First-principles data

We ran r2SCAN on r2SCAN+rVV10 geometries on a freestanding (001)-oriented HfO2 thin film 6 cation layers thick, cut from the ferroelectric orthorhombic Pca2_1 phase (polarization along c, 1×2 surface cell, positive and negative polar surfaces bearing 2 OH⁻ and 2 H⁺ respectively, Al-doped (2 on Hf sites, with 1 O vacancy, per 52 Å² cell), dopants in the surface cation layer on the positive side) (remark: the same calculation in r2SCAN+rVV10 missed its lab check; includes a lasting rearrangement of the host; the doped film is only metastable with the dopants in the middle) and found that its dopant site energy relative to the mid-film position (negative = more stable) is -0.709 eV per Al.
When a free-standing (-111) film of 6 cation layers cut from monoclinic (P21/c) ZrO2 (bare, doped with 2 Al for Zr and 1 O vacancy per 44 Å² cell, dopants in the outermost cation layer) is calculated with PBEsol on r2SCAN+rVV10 geometries (remark: the same calculation in r2SCAN+rVV10 missed its lab check; the doped film is only metastable with the dopants in the middle), the dopant site energy relative to the mid-film position (negative = more stable) is -0.568 eV per Al.